Simulation summary

TiSnS$_4$ (titanium tin sulfide), ultrathin sheet, biaxial strain ε$_∥$ = +4.8% by DFT-r2SCAN => EA 6.44 eV
MnCoNi$_2$ intermetallic (F$\bar{4}$3m), in the unit cell of PdCoNi$_2$ by DFT-PBE => calculated E$_{gap}$ 0.00 eV